compound  space group  system  theory  remark  ΔE_sub [eV]
NbS  P-3m1  Co substituting for Nb, 1 in 18  vdW-DF-C09  doubtful: it includes the strain energy of another functional's geometry  1.6
cubic HgTe  F-43m, No. 216  Cl_Te defect, 1-in-16 replacement  r2SCAN meta-GGA  doubtful  -0.2